Calculated properties

Crystal	Space group	Case	Theory	Remark	ω_max(Γ) [cm-1]
SnFe3Ge2	P6/mmm	-1.5% uniaxial strain along [11-20]	HSE06	without LO-TO splitting	310
YAuSi	P-62m	-	PET-OMat-S (machine-learned potential)	without LO-TO splitting	281
HfZr2Au	P4/mmm	-	HSE06	without LO-TO splitting	170
MgY2Ag	P4/mmm	-	vdW-DF3-opt1	without LO-TO splitting	229